Calculated properties

| crystal | symmetry | system | theory | remark | result |
|---|---|---|---|---|---|
| TaSn | P213 | (001) surface, 13.5 Å film | HSE03 | - | work function 4.17 eV |
| Ru3PtAl4 | #47 | Cd on the Al site (next to 6 Al and 8 Ru), 1 in 16 | r2SCAN meta-GGA | doubtful | substitution energy 3.00 eV |
| Heusler NbCo2Al | - | neutral Al-on-Nb antisite, 32-atom cell | mBEEF | - | density of states within about 0.4 eV of the Fermi level 0.293 states/eV per atom; spin polarisation near the Fermi level 79.62 %; net spin moment of the cell 14 μB; largest spin moment on one atom 1.153 μB |
| Sr2LaRh | #8 | neutral La self-interstitial, 36-atom cell | DFT (PBEsol) | - | density of states within about 0.4 eV of the Fermi level 0.885 states/eV per atom |